* wurtzite GaN, magnesium-for-gallium substitution adjacent to a manganese-for-gallium substitution, charge 0, spin 3/2, about Cs symmetry, nucleus: Ga with 4 N at 1.94 to 1.98 Å, 3.17 Å from the atom with the most spin, mean of 2 alike: PBEsol on HSE06 geometries quadrupole coupling eQVzz/h of ⁶⁹Ga 9.06 MHz, net spin on the atom (in its Voronoi cell) 0.008 electrons
* beta-Ga2O3 in C2/m, no. 12, aluminum-for-gallium substitution adjacent to a lithium-for-gallium substitution, charge +1, spin 3/2, on the Ga site with 4 O at a mean 1.84 Å and the Ga site with 6 O at a mean 2.00 Å, about C1 symmetry, nucleus: Ga with 4 O at 1.82 to 1.89 Å, 3.64 Å from the atom with the most spin: DD-PBE0 on HSE06 geometries (remark: the ground state is unsure; the sign means little, as η is near 1) quadrupole coupling eQVzz/h of ⁶⁹Ga 24.1 MHz